## PtSn2/ZnTe(001) contact
r2SCAN with HSE06 band edges results
remark: this method failed its lab check
electron barrier: 1.29 eV
hole barrier: 0.67 eV

## a-HfO2/crystalline MoN interface, with 7 O/nm² at the interface
r2SCAN meta-GGA results
remark: a learned potential made the glass; this method failed its lab check
effective work function: 5.451 eV

## WSeTe/Mo0.75W0.25Te2 van der Waals heterostructure
HSE06 with r2SCAN's spin-orbit shift results
computed lower sheet's gap: 1.328 eV
computed upper sheet's gap: 1.493 eV

## a-SiO2/Ag3Pt interface
r2SCAN meta-GGA results
remark: a learned potential made the glass
effective work function: 3.986 eV
work function of the parted electrode: 4.218 eV
unrelaxed work of separation: 0.189 J/m²